Simulation summary

CsIF2 (space group R-3m); PBEsol; hole mass (harmonic mean over directions) 1.824 m_e
Ta2SbVO10 (space group Pm); LDA; computed smallest direct gap 1.257 eV
AlGaN2 (space group P3m1), uniaxial [0001] strain of -0.75%; HSE06@PBE; computed smallest direct gap 4.039 eV
NiAgW2 (space group Pmmm); EAM (force field); lowest optical phonon at the zone centre (negative if imaginary) -41.77 cm⁻¹
InGa3N4 (space group P3m1); SevenNet-0+D3(BJ) (machine-learned potential); volume 13 Å³/atom
Ru3Ge2 (space group P-6m2); PET-OMat-S (machine-learned potential) (remark: without LO-TO splitting); top optical phonon 297 cm-1
ZnMgO2 (space group Pmn2_1), -1% (001) biaxial strain; rigid-ion Morse (force field); volume 12 Å³/atom
VZrHf2O8 (space group Cmmm), -1.2% (001) biaxial strain; PBEsol; density of states within about 0.4 eV of the Fermi level 0.306 states/eV per atom; spin polarisation near the Fermi level 97.97 %; largest spin moment on one atom 0.975 μB; energy relative to the unstrained cell 4.012 meV/atom; mean in-plane stress, positive in tension -4.406 GPa
Al5P4As (space group I-4), uniaxial [001] strain of -2.4%; PBE+D3(BJ); energy relative to the unstrained cell 2.959 meV/atom; uniaxial stress, positive in tension -1.838 GPa
Ti2LaCaO6 (space group Fm-3m), at 3 GPa; PBE+U+SOC; density of states within about 0.2 eV of the Fermi level 0.293 states/eV per atom
WK2Cl6 (space group Fm-3m); r²SCAN; bulk modulus 18 GPa
ZnSn2CuO4 (space group I4mm); PBE+D3; volume 16 Å³/atom
TiZrZn2O6 (space group R-3), 0% unlike-species pairs, R-3 ordering; rigid-ion Morse (force field); volume 11 Å³/atom
Mn17Dy2C3 (space group R-3m); PBE; energy of formation -0.1 eV/atom
Sc2Ge2Te5 (space group P-3m1), uniaxial [1-100] strain of -1%; rev-vdW-DF2; energy relative to the unstrained cell 0.627 meV/atom; uniaxial stress, positive in tension -0.667 GPa
Al2YLaO6 (space group I-42m), +1.6% uniaxial deformation along [100], cell otherwise fixed; PBEsol; hole mass (harmonic mean over directions) 1.047 m_e; energy relative to the unstrained cell 2.898 meV/atom; uniaxial stress, positive in tension 5.427 GPa
In2AsSb (space group Pmn21); PET-OMat-S (machine-learned potential); volume 33 Å³/atom
A15 Nb3Si (space group Pm-3n), at 4 GPa; r²SCAN; density of states within about 0.2 eV of the Fermi level 1.225 states/eV per atom
InGaAlP3 (space group Imm2); SCAN; energy of formation -0.5 eV/atom
V4SrO11 (space group R-3m); PBE+U; lattice constant a 5.455 Å; lattice constant c 26.51 Å
Ta2SrLi2Se7 (space group I4/mmm); r²SCAN (remark: doubtful: it includes the strain energy of another functional's geometry); energy of formation -1.1 eV/atom
Cd2SSe (space group Pmn2_1), keeping the Sn2SSe lattice; r2SCAN+rVV10; computed smallest direct gap 0.666 eV
Sc2TiLa3O9 (space group Cmmm), keeping the La3TiAl2O9 lattice; PBEsol; density of states within about 0.4 eV of the Fermi level 0.304 states/eV per atom
FeCo2Pt (space group P-6m2), on the lattice of FeCo2Ni; PBEsol; mean Fermi velocity 2.532 10⁵ m/s; spin polarisation near the Fermi level 25.40 %; largest spin moment on one atom 1.164 μB; Drude plasma energy (mean over directions) 5.947 eV; Drude plasma energy (in the basal plane) 6.427 eV; Drude plasma energy (along c) 4.847 eV
Si3Ge3N8 (space group Pm), +1.2% (001) biaxial strain; PBE (remark: doubtful); energy relative to the unstrained cell 3.807 meV/atom
Ge4SSe7 (space group C2), +1.5% (010) biaxial strain; HSE06@PBE; computed band gap 2.7 eV
MnCdSe2 (space group C2/m), +1% (010) biaxial strain; PBE; computed band gap 0.3 eV
FeBa3Sb3 (space group Cmce); PBE; largest spin moment on one atom 2.960 μB
In2CS (space group P3m1); LDA (remark: doubtful); shear modulus (Hill average) 31.98 GPa; Young's modulus (Hill average) 84.35 GPa; elastic constant C11 140.2 GPa; elastic constant C12 63.65 GPa; elastic constant C13 35.33 GPa; elastic constant C33 150.6 GPa
ReVSTe3 (space group P3m1), keeping the WReSTe3 lattice; r²SCAN; net moment 0.2 μB/atom
PdCo (space group P-6m2), keeping the CoFe lattice; PBE; Drude plasma energy (along c) 6.372 eV; resistivity times mean free path, ρλ (mean over directions) 6.061 10⁻¹⁶ Ω m²; resistivity times mean free path, ρλ (in the basal plane) 5.677 10⁻¹⁶ Ω m²; resistivity times mean free path, ρλ (along c) 7.008 10⁻¹⁶ Ω m²
LiAgCl2 (space group P3m1); PET-OMat-S (machine-learned potential) (remark: without LO-TO splitting); top optical phonon 316 cm-1